Simulation summary

When a (001) film of BaSr (about 10 Å thick) is calculated with LDA, the electron work function is 2.55 eV.
When the (11-20) surface of HgGe2S2 (R-3m) (7.1 Å film) is calculated with SCAN+rVV10, the electron work function is 4.47 eV.
We ran r²SCAN on a (100)-oriented Sc₂ZnAl₂ surface (P4/mbm) (13.1 Å thin film) and found that its electron work function is 3.54 eV.
We ran mBEEF on a thin (112̄0)-oriented layer of BaPdAgZn (t ≈ 9 Å, outermost Ag atoms replaced with Au) and found that its electron work function is 3.28 eV.
When the (100) surface of BaCa (P4/nmm) (11.7 Å film) is calculated with HSE06, the electron work function is 2.50 eV.
We ran mBEEF on the (100) surface of Ti2Se (C2/m) (13.7 Å film) and found that its electron work function is 4.22 eV.
When a (100)-oriented SrRuPF surface (P4/nmm) (8.0 Å thin film) is calculated with HISS, the electron work function is 3.43 eV.
When a (100)-oriented NaSr₃Sb₂H surface (Immm) (11.8 Å thin film) is calculated with HISS+SOC, the electron work function is 3.29 eV.